With r2SCAN, we obtain for Au4Bi in Imma an unscreened free-electron (Drude) plasma energy of 4.90 eV, a minimum unscreened plasma energy over polarizations of 3.84 eV, a lowest-energy plasmon of 11.09 eV, a −ε′/ε″ (633 nm) of 0.41, a solar absorptance of an opaque sample of 32 % and a light transmittance τ_v of a 10 nm layer of 20 %.
With HSE06, we obtain for GdAuO3 in Pbcm a computed bandgap energy of 3.67 eV.